Calculated properties

- LiPbClF2 (Cmcm): DFT (r2SCAN) electron density-of-states effective mass 1.2 m_e, effective DOS Nc (T = 300 K) 3.2e+19 cm⁻³, gap to the next-higher conduction band 0.37 eV, mh* 2.7 m_e, hole density-of-states effective mass 12 m_e, valence-band effective DOS at room temperature 9.8e+20 cm⁻³